Compound & Case & Functional & Remark & Result \\
\hline
MoI$_{3}$ on the (110) surface of molybdenum & - & r2SCAN+rVV10//rev-vdW-DF2 & the same calculation in rev-vdW-DF2 missed its lab check; a bond is so stretched that an adsorbate may be little more than its pieces; some starts fell apart, so it may be short-lived & adsorption energy (negative if bound) -7.30 eV; formation energy (against Mo(s), HI(g) and H2(g)) -6.88 eV \\
Si(100)-(2×1) slab fully H-capped at the dimers, one H per dimer atom & etch step (*Si)2(*SiH)SiH + F(g) → (*Si)2(*SiH)Si• + HF(g) (F• taking H), A = 1.18 nm² per surface cell & r2SCAN+rVV10 & this method missed its lab check on barriers; no saddle was found; semilocal DFT tends to lower or remove radicals' barriers & activation barrier (from the start of the path) 0.00 eV; overall barrier (largest rise from any state to a later one, desorption included) 0.18 eV \\
the product complex of the gas-phase ligand exchange Rh(acac)(cod) + Si2H6 → RhH(cod) + CH3C(O)CHC(CH3)OSiH2SiH3 & singlet; acac: acetylacetonate, cod: 1,5-cyclooctadiene & ωB97X-D3(BJ) & - & entropy at 298 K and 1 bar relative to the separated reactants -158.6 J/(mol K); Rh-Si distance (shorter additional bond between the two reactants) 2.25 Å; Rh-Si Mayer bond order (shorter additional bond between the two reactants) 0.88; Rh-Si distance (longer additional bond between the two reactants) 2.33 Å; Rh-Si Mayer bond order (longer additional bond between the two reactants) 0.82; total Hirshfeld charge on the first reactant's atoms 0.16 e \\
methylated amorphous SiO2 (a model of SiOCH), with 2.8 Si-CH3 and 1.4 OH per nm², carrying the product of O-H* + Ru(EtCp)(dmpd) → O-Ru(EtCp)* + Hdmpd & reaction Ru(EtCp)* + H2 → RuH(EtCp)* + H* (with that H on an atom that held the fragment), 10 Pa gas pressure, 1.45 nm² cell & transition-state theory on rev-vdW-DF2//r2SCAN+rVV10 & not checked against measurements; one patch of a glass that a learned potential made; the precursor's own reaction is doubtful; the product can fall back, so it assumes a further step that takes 1 s; the slab may have a lower form & log10 of the net rate per site in s⁻¹, ignoring competing reactions (150 °C) -17.3; log10 of the net rate per site in s⁻¹, ignoring competing reactions (250 °C) -16.0; log10 of the net rate per site in s⁻¹, ignoring competing reactions (350 °C) -15.1; log10 of the net rate per site in s⁻¹, ignoring competing reactions (450 °C) -14.4 \\